Computed values

1. sinoite (Si₂N₂O), Cu-for-Si substitution (Cu_Si), spin state with total moment 4 μB for defect charge +1 and 3 μB for defect charge 0: HISS (remark: such values missed their lab check) vertical emission energy for radiative capture of an electron by the defect in charge state +1 5.39 eV, vertical electron photoionization energy of the defect in charge state 0 7.33 eV, vertical emission energy for radiative capture of a hole by the defect in charge state 0 0.10 eV, vertical photoionization energy for hole emission from charge state +1 2.04 eV
2. pristine Pt(111), ordered monolayer of the phosphonic acid C18H39O3P (R-PO(OH)2 → RPO3H* + ½ H2, R = octadecyl), surface density 5 molecules per nm², 1 in each cell: rev-vdW-DF2 (remark: this kind of calculation missed its lab check; includes a rearrangement of the surface) ML thickness (top atom of uncoated substrate to top atom of film, leaving out H) 22.6 Å